First-principles data

InGaZnO₄ in a low-density amorphous state at 5.24 g/cm³, Zn atom (neighbours O at 1.87 and 1.91 Å; nearest metal In at 2.91 Å; 1.84 Å from the defect) at an O vacancy holding one H (charge 0; as H on metal; the missing O was bonded to 1 In and 2 Zn; nearest metals Zn at 1.8 Å, In at 1.9 Å, Zn at 2.1 Å, Zn at 2.5 Å and Zn at 3.2 Å); LAK on r2SCAN geometries (remark: not checked against measurements; a learned potential made the glass; the isotropic part lacks core polarization; this form is never the stable one in HSE06); zinc-67 isotropic hyperfine constant: 201 MHz; principal value of A(⁶⁷Zn) with the smallest magnitude: 190 MHz; ⁶⁷Zn hyperfine coupling Ayy (intermediate-magnitude principal value): 195 MHz; principal ⁶⁷Zn hyperfine coupling constant of largest magnitude: 217 MHz
amorphous In-Zn-O with In:Zn = 1:5, Zn atom (neighbours O at 1.91, 1.95 and 1.96 Å; H at 1.73 Å; nearest metal Zn at 2.97 Å; 1.73 Å from the defect) at interstitial H (charge 0; as H on metal; nearest metals Zn at 1.7 Å, Zn at 1.7 Å, Zn at 2.4 Å, Zn at 2.7 Å and Zn at 2.8 Å); HSE06 on r2SCAN geometries (remark: a learned potential made the glass; the isotropic part lacks core polarization; this form is never the stable one in HSE06); zinc-67 isotropic hyperfine constant: -36.2 MHz; principal value of A(⁶⁷Zn) with the smallest magnitude: -20.7 MHz; ⁶⁷Zn hyperfine coupling Ayy (intermediate-magnitude principal value): -38.3 MHz; principal ⁶⁷Zn hyperfine coupling constant of largest magnitude: -49.6 MHz
amorphous In-Zn oxide (In:Zn = 1:3), Zn atom (neighbours O at 1.97, 2.01, 2.02 and 2.03 Å; H at 1.74 Å; nearest metal Zn at 2.86 Å; 1.74 Å from the defect) at interstitial H (charge 0; as H on metal; nearest metals Zn at 1.7 Å, Zn at 1.8 Å, Zn at 2.5 Å, Zn at 2.8 Å and Zn at 2.8 Å); r²SCAN (remark: a learned potential made the glass; the structure isn't a minimum in HSE06; the isotropic part lacks core polarization; this form is never the stable one in HSE06); zinc-67 isotropic hyperfine constant: -47.4 MHz; principal value of A(⁶⁷Zn) with the smallest magnitude: -32.0 MHz; ⁶⁷Zn hyperfine coupling Ayy (intermediate-magnitude principal value): -47.4 MHz; principal ⁶⁷Zn hyperfine coupling constant of largest magnitude: -62.9 MHz
amorphous Ga-Zn-O with Ga:Zn = 1:2, Zn atom (neighbours O at 2.04, 2.05, 2.07, 2.19 and 2.20 Å; nearest metal Ga at 2.84 Å; 4.2 Å from the defect) at an O vacancy (charge +1; the missing O was bonded to 2 Ga and 2 Zn; nearest metals Zn at 1.7 Å, Ga at 1.8 Å, Ga at 2.2 Å, Zn at 2.9 Å and Ga at 3.6 Å); LAK on r2SCAN geometries (remark: not checked against measurements; a learned potential made the glass; the isotropic part lacks core polarization; this form is never the stable one in HSE06); zinc-67 isotropic hyperfine constant: 11.6 MHz; principal value of A(⁶⁷Zn) with the smallest magnitude: 11.5 MHz; ⁶⁷Zn hyperfine coupling Ayy (intermediate-magnitude principal value): 11.5 MHz; principal ⁶⁷Zn hyperfine coupling constant of largest magnitude: 11.9 MHz
amorphous In-Zn-O with In:Zn = 1:1, Zn atom (neighbours O at 1.92, 1.97, 2.00 and 2.12 Å; H at 1.76 Å; nearest metal Zn at 2.88 Å; 1.76 Å from the defect) at interstitial H (charge 0; as H on metal; nearest metals Zn at 1.8 Å, Zn at 1.8 Å, In at 3.6 Å, In at 3.6 Å and Zn at 3.6 Å); HSE06 on r2SCAN geometries (remark: a learned potential made the glass; the isotropic part lacks core polarization; this form is never the stable one in HSE06); zinc-67 isotropic hyperfine constant: -65.1 MHz; principal value of A(⁶⁷Zn) with the smallest magnitude: -54.5 MHz; ⁶⁷Zn hyperfine coupling Ayy (intermediate-magnitude principal value): -58.2 MHz; principal ⁶⁷Zn hyperfine coupling constant of largest magnitude: -82.5 MHz
amorphous Ga-Zn-O with Ga:Zn = 5:1, Zn atom (neighbours O at 1.97, 1.98, 1.99, 2.20 and 2.33 Å; nearest metal Ga at 2.90 Å; 4.15 Å from the defect) at an O vacancy holding one H (charge 0; as H on metal; the missing O was bonded to 2 Ga and 1 Zn; nearest metals Ga at 1.7 Å, Ga at 1.8 Å, Zn at 2.4 Å, Ga at 2.9 Å and Ga at 3.1 Å); LAK on r2SCAN geometries (remark: not checked against measurements; a learned potential made the glass; the isotropic part lacks core polarization; this form is never the stable one in HSE06); zinc-67 isotropic hyperfine constant: 8.8 MHz; principal value of A(⁶⁷Zn) with the smallest magnitude: 8.0 MHz; ⁶⁷Zn hyperfine coupling Ayy (intermediate-magnitude principal value): 8.2 MHz; principal ⁶⁷Zn hyperfine coupling constant of largest magnitude: 10.2 MHz
a-InGaZnO (In:Ga:Zn = 2:3:1), Zn atom (neighbours O at 1.96, 1.98, 2.11 and 2.15 Å; nearest metal Ga at 3.11 Å; 2.25 Å from the defect) at an O vacancy (charge +1; the missing O was bonded to 1 In, 1 Ga and 1 Zn; nearest metals In at 1.9 Å, Zn at 2.3 Å, Ga at 2.6 Å, In at 3.0 Å and In at 3.2 Å); r²SCAN (remark: not checked against measurements; a learned potential made the glass; the isotropic part lacks core polarization; this form is never the stable one in HSE06); zinc-67 isotropic hyperfine constant: 10.5 MHz; principal value of A(⁶⁷Zn) with the smallest magnitude: 9.1 MHz; ⁶⁷Zn hyperfine coupling Ayy (intermediate-magnitude principal value): 10.1 MHz; principal ⁶⁷Zn hyperfine coupling constant of largest magnitude: 12.3 MHz
a-InGaZnO (In:Ga:Zn = 1:3:6), Zn atom (neighbours O at 1.87, 1.92 and 1.95 Å; nearest metal Zn at 2.86 Å; 2.2 Å from the defect) at an O vacancy (charge +1; the missing O was bonded to 1 Ga and 3 Zn; nearest metals Zn at 1.7 Å, Zn at 1.9 Å, Zn at 2.2 Å, Zn at 2.9 Å and Ga at 2.9 Å); r²SCAN (remark: not checked against measurements; a learned potential made the glass; the isotropic part lacks core polarization; this form is never the stable one in HSE06); zinc-67 isotropic hyperfine constant: 82.0 MHz; principal value of A(⁶⁷Zn) with the smallest magnitude: 72.0 MHz; ⁶⁷Zn hyperfine coupling Ayy (intermediate-magnitude principal value): 76.0 MHz; principal ⁶⁷Zn hyperfine coupling constant of largest magnitude: 97.0 MHz
a-InGaZnO (In:Ga:Zn = 1:1:4), Zn atom (neighbours O at 2.00, 2.00, 2.03 and 2.05 Å; H at 1.76 Å; nearest metal Zn at 2.99 Å; 1.76 Å from the defect) at interstitial H (charge 0; as H on metal; nearest metals Zn at 1.8 Å, Zn at 1.9 Å, Zn at 2.9 Å, Zn at 2.9 Å and Ga at 3.2 Å); r²SCAN (remark: a learned potential made the glass; the isotropic part lacks core polarization; this form is never the stable one in HSE06); zinc-67 isotropic hyperfine constant: -49.0 MHz; principal value of A(⁶⁷Zn) with the smallest magnitude: -35.1 MHz; ⁶⁷Zn hyperfine coupling Ayy (intermediate-magnitude principal value): -48.3 MHz; principal ⁶⁷Zn hyperfine coupling constant of largest magnitude: -63.5 MHz
amorphous Ga-Zn oxide (Ga:Zn = 1:1), Zn atom (neighbours O at 1.86, 1.92 and 1.97 Å; nearest metal Zn at 2.84 Å; 1.97 Å from the defect) at an O vacancy (charge +1; the missing O was bonded to 1 Ga and 3 Zn; nearest metals Zn at 1.9 Å, Zn at 2.0 Å, Zn at 2.1 Å, Ga at 2.1 Å and Ga at 3.2 Å); LAK on r2SCAN geometries (remark: not checked against measurements; a learned potential made the glass; the isotropic part lacks core polarization; this form is never the stable one in HSE06); zinc-67 isotropic hyperfine constant: 31.5 MHz; principal value of A(⁶⁷Zn) with the smallest magnitude: 25.8 MHz; ⁶⁷Zn hyperfine coupling Ayy (intermediate-magnitude principal value): 28.9 MHz; principal ⁶⁷Zn hyperfine coupling constant of largest magnitude: 39.9 MHz
a-InGaZnO (In:Ga:Zn = 5:1:6), Zn atom (neighbours O at 1.88, 1.90 and 1.92 Å; nearest metal Zn at 3.00 Å; 2.13 Å from the defect) at an O vacancy (charge +1; the missing O was bonded to 1 In, 1 Ga and 1 Zn; nearest metals Ga at 1.8 Å, Zn at 2.1 Å, In at 2.4 Å, Zn at 3.3 Å and Zn at 3.8 Å); r²SCAN (remark: not checked against measurements; a learned potential made the glass; it may ionize in a larger cell; the isotropic part lacks core polarization; this form is never the stable one in HSE06); zinc-67 isotropic hyperfine constant: 16.9 MHz; principal value of A(⁶⁷Zn) with the smallest magnitude: 13.4 MHz; ⁶⁷Zn hyperfine coupling Ayy (intermediate-magnitude principal value): 14.3 MHz; principal ⁶⁷Zn hyperfine coupling constant of largest magnitude: 23.1 MHz
amorphous In-Ga-Zn oxide (In:Ga:Zn = 1:1:2), Zn atom (neighbours O at 1.94, 1.97, 1.99 and 2.08 Å; nearest metal Ga at 2.77 Å; 3.69 Å from the defect) at an O vacancy (charge +1; the missing O was bonded to 2 In and 1 Ga; nearest metals Ga at 1.8 Å, In at 2.2 Å, In at 2.2 Å, Ga at 3.3 Å and Ga at 3.5 Å); LAK on r2SCAN geometries (remark: not checked against measurements; a learned potential made the glass; it may ionize in a larger cell; the isotropic part lacks core polarization; this form is never the stable one in HSE06); zinc-67 isotropic hyperfine constant: 19.5 MHz; principal value of A(⁶⁷Zn) with the smallest magnitude: 18.7 MHz; ⁶⁷Zn hyperfine coupling Ayy (intermediate-magnitude principal value): 19.5 MHz; principal ⁶⁷Zn hyperfine coupling constant of largest magnitude: 20.2 MHz